Calculated properties

Crystal	Space group	Case	Theory	Remark	Mean density of states in a window of roughly ±0.4 eV centred on E$_{F}$ [states/eV per atom]
Ni$_{4}$Ti$_{3}$	#148	substitutional Pt on the Ni site (8-fold site), 12.5% Pt	r²SCAN	-	0.814
Pb$_{4}$Pd	#68	-	GGA-PBE	doubtful: the average over energy may be far from the value at the Fermi level itself, and can even change the other way	0.517
Li2GaPTe	P4/mmm	-	GGA-PBE	doubtful	0.213
Al$_{2}$AsP	#164	substitutional Ge on the Al site (site 2 of 5), 1 in 24	GGA-PBE	-	0.221
Nb6AlGa	Pm-3	-	LDA	-	1.240
Ag2BiNbO6	R3	-	r²SCAN	-	0.459
GeSi$_{3}$Ti$_{2}$	#21	substitutional Ga on the Si site (site 1 of 3), 16.7% Ga	MS2	-	0.426
Al$_{3}$Pd$_{2}$	#12	under -1.5% of biaxial strain in the (11-20) plane	r²SCAN	-	0.230
OTi	#221	substitutional F on the O site, 1 in 12	GGA-PBE	-	0.592
NiAs-type PtSn	P63/mmc	Ag substituting for Pt, 12.5% Ag	GGA-PBEsol	-	0.405
Ga2NP	P3m1	Si substituting for Ga (next to 1 N), 12.5% Si	GGA-PBEsol	-	0.134
B2 NiAl	Pm-3m	-	GGA-PBEsol	-	0.441
HfN$_{3}$TiZr	#156	-	rSCAN	-	0.342
Hf$_{4}$N$_{5}$Zr	#12	substitutional C on the N site (site 3 of 3), 1 in 15	GGA-PBEsol	-	0.292
HfN$_{2}$Zr	#6	substitutional C on the N site (site 2 of 6), 16.7% C	GGA-PBEsol	-	0.287
PdPtSi$_{2}$	#11	substitutional Ge on the Si site (site 1 of 2), 6.25% Ge	rSCAN	-	0.246